Calculated properties

| Compound | Space group | Functional | Remark | ΔH_mix relative to CaMg2Sb2 (P-3m1) and BaMg2Sb2 (P-3m1) [meV atom⁻¹] |
|---|---|---|---|---|
| Ba2CaMg6Sb6 | P-31m, No. 162 | MS0 | doubtful: it includes the strain energy of another functional's geometry | 12.56 |